| formula | space group | case | functional | remark | result |
|---|---|---|---|---|---|
| Cu3Au-type TiPt3 | - | Mg on the Ti site (Mg_{Ti}), 1 in 8 | OFR2 | doubtful | density of electronic states g(E) within roughly 0.4 eV on either side of the Fermi level 0.426 states/eV per atom |
| Lu2Au2In | P4/mbm | (100) surface, 7.7 Å film | r2SCAN | doubtful | density of electronic states g(E) within roughly 0.2 eV on either side of the Fermi level 0.623 states/eV per atom |
| monoclinic Hf3 S8 Sr2 | C2/m | O on the S site (O_{S}) (site 2 of 3), 1 in 16 | HSE06 | - | substitution energy -2.19 eV |
| cubic Cu6 O8 Sn1 | Fm-3m | neutral O self-interstitial (O_{i}), 30-atom cell | PBEsol+D3(BJ) | - | density of electronic states g(E) within roughly 0.4 eV on either side of the Fermi level 0.548 states/eV per atom |